Calculated properties

Within PET-OMAD-S (machine-learned potential), CsBeBr3 in Cmc21 is found to have a volume of 33.2 A^3/atom.